copper (Cu) [Fm-3m], Cl_Cu–F_Cu defect pair, cell with 108 lattice sites, actual separation 2.83 Å, nominal site separation 3.57 Å, 4 mutual host neighbours / r2SCAN / change in the relaxation volume on pairing: 0.8 Å³ / largest displacement of a host atom: 0.14 Å / Bader charge of Cl: -0.61 e / shortest Cl-Cu distance: 2.61 Å / displacement of Cl off the lattice site: 0.06 Å / Bader charge of F: -0.76 e